1. Zr2TaW2C3 [#139]: r2SCAN meta-GGA bulk modulus 267 GPa